DFT results

Compound, Symmetry, Functional, Remark, Result
PbIn2SnO6, R-3, PBEsol, -, CBM effective mass 0.28 m0
CoAg2Cu, P4/mmm, PBEsol, without LO-TO splitting, top zone-centre optical mode 223 cm-1
Cu2ZnPbS2Se2, Fmm2, optB86b-vdW, -, DOS near E_F (about ±0.2 eV) 0.324 states/eV per atom
CuHgScTe3, Cm, r²SCAN+SOC, doubtful, hole eff. mass (directional harmonic avg.) 0.423 m0